amorphous 2:2:1 indium-gallium-zinc oxide, Ga atom (bonded to 4 O; 3.39 Å from the defect) at interstitial H (charge -1; as H on metal; nearest metals In at 1.7 Å, In at 3.1 Å, In at 3.2 Å, Ga at 3.4 Å and Ga at 3.5 Å) by r2SCAN meta-GGA (remark: such values missed their lab check; a learned potential made the glass; usually not the lowest form at this charge; includes a lasting rearrangement of the glass; the sign means little, as η is near 1) → quadrupole coupling C_Q of ⁷¹Ga 18.2 MHz, field-gradient asymmetry η 0.94